Calculated properties

Formula; Case; Functional; Remark; Fermi-referenced Cu 2p3/2 XPS binding energy calibrated to a single measured peak [eV]; Cu 2p3/2 core-level shift with respect to the substrate line [eV]; Cu 2p3/2 initial-state shift vs. the substrate line [eV]; Final-state relaxation term in BE(Cu 2p3/2) − BE(substrate Cu 2p3/2) [eV]
pristine copper (111) substrate; "surface Cu atom (bonded to 9 Cu, and to Ta of the adsorbate; 0.1 Å below the adsorbate-free surface's top heavy atom) beside intact adsorbed TaCl5, coverage = 1.14/nm2"; r2SCAN ΔSCF on r2SCAN+rVV10 geometries; its lab check passed, but had no case like this; 933.19; 0.39; 0.58; -0.19